Calculated properties

We ran transition-state theory on HSE06-D3(BJ)//r2SCAN+rVV10 (no better than guessing on published processes) on the initial uptake of BCl3 with no inhibitor on bare Si(100), with buckled dimers (p(2×2)) versus amorphous Si3N4 with 4.3 NH2 and 4.3 NH per nm² (gas-phase precursor at a pressure of 10 Pa) (remark: r2SCAN+rVV10 missed its lab check on sticking probabilities; first steps on ideal surfaces, not a film's selectivity; one patch of a glass that a learned potential made; the limits are for a further step that takes 1 s or no time; the slab has a lower form; this approach missed its lab check on selectivity; uptake on bare Si may be too high) and found that its lower limit of log10 of the uptake rate on bare Si over that on Si3N4 (600 °C) is -2.5 and its upper limit of log10 of the uptake rate on bare Si over that on Si3N4 (600 °C) is 0.0.